DFT results

At the r²SCAN level, PtTi on amorphous SiO2 (remark: a learned potential made the glass) shows a W_sep (unrelaxed) of 1.926 J/m^2.
At the r²SCAN level, HIrLaSi (P4/nmm) shows a main component Vzz of the EFG tensor at Ir of 2.24 ×10²¹ V/m² and an electric field gradient asymmetry η at the iridium nucleus of 0.00.
At the HSE06 level, a (101)-oriented surface of Fe₃S₄Tl₂ (Ibam) (top layer S, then S, from the bulk band edges) shows an E_vac − E_CBM of 3.4 eV.
According to r²SCAN with HSE06 band edges, S substituting for O in bixbyite indium(III) oxide (at the allowed chemical potentials that minimize its formation energy) (remark: further charges may be stable) has a formation energy at the VBM for charge state +3 of -1.57 eV, a formation energy at the VBM for charge state +2 of -1.42 eV, a formation energy at the VBM for charge state +1 of 0.41 eV and a formation energy at the VBM for charge state 0 of 1.56 eV.
At the r²SCAN level, a neutral vacant Mo site in MoNTa (P4/nmm) (Mo-rich chemical potentials) shows an energy of formation with atoms fixed at their unrelaxed positions of 3.44 eV.
At the r²SCAN level, an YCo₂/4H-SiC (0001) Schottky contact shows an interfacial energy γ of 0.73 J/m^2.
According to r²SCAN, IrZn₃Zr₄ (Pmmm) has a main component Vzz of the EFG tensor at Ir of 13.1 ×10²¹ V/m², an electric field gradient asymmetry η at the iridium nucleus of 0.71, a modulus of the iridium nuclear quadrupole coupling e²Qq/h of 258 MHz and a frequency of the uppermost Ir NQR line of 140 MHz.
According to r²SCAN, a vacant O site paired with Hf substituting for Ga in monoclinic gallium(III) oxide (remark: at or just beyond a band edge in HSE06) has a trap level Et − Ev (+/0) of 3.35 eV.